Ta2CrCo3 in R-3m was studied in DFT (r2SCAN), where its minimum chromium–cobalt bond distance d$_{min}$ equals 2.40 angstrom and its minimum tantalum–cobalt bond distance d$_{min}$ equals 2.81 angstrom.

Within DFT (r2SCAN), trigonal Ba$_{3}$Sc$_{2}$NbO$_{9}$ in P$\bar{3}$m1 is found to have an ω$_{p}$ of 1.28 eV, an rms Fermi velocity ⟨v_F²⟩^(1/2) of 1.76 ×10⁵ m/s, a ρ$_{0}$ × λ of 55.8 ×10⁻¹⁶ Ω m², a lowest plasma frequency ω$_{p}$ of 0.67 eV, a maximum plasma frequency of 1.49 eV and a resistivity × MFP along the best axis of 41.2 ×10⁻¹⁶ Ω m².

Within DFT (r2SCAN), URhGa5 in P4/mmm is found to have a resistivity–mean free path product along the worst axis of 26.9 ×10⁻¹⁶ Ω m².

hexagonal CoNi$_{3}$Rh$_{3}$ in P6$_{3}$/m was studied in DFT (r2SCAN), where its local magnetic moment on Co equals 2.22 Bohr magnetons, its local magnetic moment on Ni equals 0.99 Bohr magnetons and its local magnetic moment on Rh equals 1.03 Bohr magnetons.

monoclinic HfZrTiPd$_{4}$As$_{4}$ in Pm was studied in DFT (r2SCAN), where its formation enthalpy equals -0.84 eV atom⁻¹.

Within r2SCAN+U, orthorhombic Fe$_{2}$TiO$_{5}$ in Cmc2$_{1}$ is found to have an electron effective mass of 19.00 m₀.

Within r2SCAN+U, GaV2O6 in Cm is found to have a net spin moment of 0.11 μB/atom.

AgAlSnS4 in I-4 was studied in DFT (r2SCAN), where its atomic volume equals 24.2 Å3/atom.

monoclinic Cu$_{2}$ScTe$_{3}$ in C2/m was studied in r2SCAN+rVV10, where its bulk modulus K equals 44 GPa.

rhombohedral Sc$_{2}$Pd$_{6}$Ga in R$\bar{3}$m was studied in DFT (r2SCAN), where its CIE 1976 lightness equals 81, its CIELAB red-green coordinate a* equals 1, its b* (CIELAB color) equals 0.00 and its chroma (C*$_{ab}$) equals 1.

cubic IrPtZnGa in F$\bar{4}$3m was studied in DFT (r2SCAN), where its interband imaginary permittivity ε″ at 3 eV equals 7.9 and its interband imaginary permittivity ε″ at 5 eV equals 6.0.

Within DFT (r2SCAN), tetragonal Pt$_{2}$PdIn in P4/mmm is found to have an unscreened Drude plasma energy of 4.96 eV, a lowest bare plasma energy over all polarisations of 4.63 eV, a lowest plasmon energy of 22.42 eV, a quasi-static Q$_{LSPR}$ (−ε$_{1}$/ε$_{2}$) at 633 nm of 0.31, an absorptance averaged over the solar spectrum in the opaque limit of 36 % and a visible light transmittance of a 10 nm film of 19 %.

Within DFT (r2SCAN), FeCo6 in C2/m is found to have a formation enthalpy of -0.06 eV atom⁻¹.

Within r2SCAN+rVV10, NiRhSb6 in C2/m is found to have an average atomic basin volume of nickel from Bader analysis of 14.1 Å³, an average atomic basin volume of rhodium from Bader analysis of 19.7 Å³ and an average atomic basin volume of antimony from Bader analysis of 26.8 Å³.

orthorhombic SrPdAl$_{3}$ in Pnma was studied in DFT (r2SCAN), where its atomic volume equals 20.5 Å3/atom.

monoclinic Nb$_{2}$SiTe$_{4}$ in P2$_{1}$/c was studied in r2SCAN+rVV10, where its modulus of rigidity equals 27.9 GPa, its Young's modulus equals 68.2 GPa, its Poisson's ratio equals 0.22, its mass per unit volume equals 6.65 g/cm^3, its bulk modulus equals 30.6 GPa and its elastic anisotropy (universal index) equals 5.3.

Within DFT (r2SCAN), orthorhombic Y$_{3}$MgIr$_{3}$Zn$_{2}$ in Amm2 is found to have a mean Bader effective charge Q$_{B}$ of Y of 1.68 e, a mean Bader effective charge Q$_{B}$ of Mg of 1.50 e, a mean Bader effective charge Q$_{B}$ of Ir of -2.20 e and a mean Bader effective charge Q$_{B}$ of Zn of 0.02 e.

Within r2SCAN+U, trigonal SrV$_{2}$F$_{6}$ in P$\bar{3}$1m is found to have a net spin moment of 0.00 μB/atom.

Tl3Nd2HoS6 in C2/m was studied in r2SCAN+rVV10, where its minimum holmium–sulfur bond distance d$_{min}$ equals 2.74 angstrom, its minimum neodymium–sulfur bond distance d$_{min}$ equals 2.83 angstrom and its minimum thallium–sulfur bond distance d$_{min}$ equals 3.20 angstrom.

Within r2SCAN+rVV10, hexagonal GdErH$_{2}$I$_{4}$ in P$\bar{6}$m2 is found to have an atomic volume of 26.4 Å3/atom.

Within DFT (r2SCAN), NbRuPd2 in P4/mmm is found to have a CIE 1976 lightness of 85, a CIELAB red-green coordinate a* of 1, a b* (CIELAB color) of 1 and a chroma (C*$_{ab}$) of 1.

tetragonal Ti$_{2}$WGa in P4/mmm was studied in DFT (r2SCAN), where its unscreened Drude plasma energy equals 4.21 eV, its lowest bare plasma energy over all polarisations equals 3.53 eV, its lowest plasmon energy equals 19.47 eV, its absorptance averaged over the solar spectrum in the opaque limit equals 46 %, its visible light transmittance of a 10 nm film equals 19 % and its bandwidth of hyperbolic dispersion equals 0.00 eV.

rhombohedral RbNa$_{2}$Cu$_{3}$P$_{2}$ in R$\bar{3}$m was studied in r2SCAN + SOC, where its valence-band spin splitting Δ$_{v}$ equals 0.00 meV, its k-linear spin-splitting coefficient of the valence band equals 0.00 eV Å, its conduction-band spin splitting equals 0.00 meV and its conduction-band spin-splitting coefficient α equals 0.00 eV Å.

Within DFT (r2SCAN), orthorhombic TaWB$_{3}$ in Cmcm is found to have a calculated energy gap including spin-orbit interaction of 0.00 eV.

orthorhombic TiVB$_{2}$ in Amm2 was studied in DFT (r2SCAN), where its titanium 3d density of states at the Fermi energy per eV per titanium atom equals 0.71, its vanadium 3d density of states at the Fermi energy per eV per vanadium atom equals 0.98 and its boron 2p density of states at the Fermi energy per eV per boron atom equals 0.064.

Within DFT (r2SCAN), CaLaOsO6 in P312 is found to have a net spin moment of 0.11 μB/atom.

orthorhombic UV$_{2}$O$_{8}$ in Pnma was studied in hybrid DFT (HSE06), where its calculated electronic band gap equals 3.92 eV.

K2YbCuCl6 in Fm-3m was studied in r2SCAN+rVV10, where its ω$_{p}$ equals 0.76 eV, its rms Fermi velocity ⟨v_F²⟩^(1/2) equals 1.00 ×10⁵ m/s, its ρ$_{0}$ × λ equals 94.4 ×10⁻¹⁶ Ω m² and its degree of transport spin polarisation equals -100 %.

Within DFT (r2SCAN), orthorhombic Ta$_{3}$V$_{2}$W$_{3}$ in Immm is found to have a size of the spin moment per vanadium atom with spin-orbit interaction included of 0.45 Bohr magnetons.

Within hybrid DFT (HSE06), monoclinic TlPbO$_{2}$Br in P2$_{1}$/m is found to have a calculated electronic band gap of 2.00 eV.

Within DFT (r2SCAN), monoclinic Na$_{3}$Sr$_{2}$SbO$_{6}$ in C2/m is found to have an electron density-of-states effective mass of 0.41 m₀, an effective DOS N$_{c}$ (T = 300 K) of 6.5e+18 cm⁻³, an energy distance from the lowest conduction band to the next of 3.66 eV, a hole effective mass m$_{h}$* of 4.1 m₀, a hole DOS mass m$_{dh}$ of 7.8 m₀ and an effective density of states at the valence band edge at 300 K of 5.5e+20 cm⁻³.

tetragonal Co$_{3}$B in I$\bar{4}$ was studied in DFT (r2SCAN), where its cobalt 3d density of states at the Fermi energy per eV per cobalt atom equals 0.84 and its boron 2p density of states at the Fermi energy per eV per boron atom equals 0.16.